Computed values

Q: What does HSE06 hybrid DFT give for hexagonal DyInO$_{3}$ (elements: metals)?
A: The energy cost of the most favourable interchange of two atoms of different species is 1.10 eV.